{"formula": "AgBO2(110) surface", "sg": "I-42d, #122", "case": "8.2-Å-thick slab", "xc": "r²SCAN", "electron affinity [eV]": 3.94}